r2SCAN+rVV10 run on Sn₂Ag₅Te₇ [C2, monoclinic] finished: resistivity times mean free path along worst axis = 69.5 ×10⁻¹⁶ Ω m²
DFT (r2SCAN) run on RhNi₆Fe₅ [Cmmm, orthorhombic] finished: resistivity times mean free path along worst axis = 10.3 ×10⁻¹⁶ Ω m², spin polarisation of current = 56 %
DFT (r2SCAN) run on W₁₄NbZr [Cmmm, orthorhombic] finished: resistivity times mean free path along worst axis = 12.1 ×10⁻¹⁶ Ω m²
r2SCAN+rVV10 run on PtAsTe₄ [C2/m, monoclinic] finished: resistivity times mean free path along worst axis = 20.7 ×10⁻¹⁶ Ω m²